Calculated properties

1. monoclinic Ga3Al2N4P (Cm), ε_biax = +1% in the (010) plane: hybrid DFT (HSE06) calculated band gap 1.03 eV
2. spinel cadmium aluminum oxide (Fd-3m), +3% shear, axes [110] and [001]: DD-PBE0 calculated band gap 5.48 eV